Calculated properties

When O on N's site next to a vacancy of B in BN (space group F-43m) (charge +1, spin 3/2, about C3v symmetry) is calculated with PBEsol on HSE06 geometries (remark: a state with opposed spins is lower; not HSE06's ground state), the net spin on all the B atoms is 0.08 electrons, the net spin on all the N atoms is 2.87 electrons and the net spin on all the O atoms is 0.06 electrons.
We ran r2SCAN on HSE06 geometries on the B$_{Mg}$–Ti$_{Mg}$ complex in periclase (magnesium oxide) (-1 charge state, spin-1, near-Cs symmetry) and found that its net spin on all the B atoms is 0.44 electrons, its net spin on all the Mg atoms is 0.04 electrons, its net spin on all the O atoms is 0.30 electrons and its net spin on all the Ti atoms is 1.22 electrons.
We ran PBEsol on HSE06 geometries on the B$_{Si}$–S$_{C}$ complex in 4H-silicon carbide (4H, charge state 0, spin 1/2, hh configuration on C and Si sites, near-Cs symmetry) (remark: the cell is far too small for this state; sensitive to the k-mesh) and found that its net spin on all the B atoms is 0.00 electrons, its net spin on all the C atoms is 0.28 electrons, its net spin on all the S atoms is 0.02 electrons and its net spin on all the Si atoms is 0.70 electrons.